First-principles data

formula  space group  method  electrical resistivity at 300 K [μΩ·cm]
WPdNi4  F-43m  DFT (PBEsol)  32.7
HfZrNi4Al2  P-6m2  DFT (r2SCAN)  22.2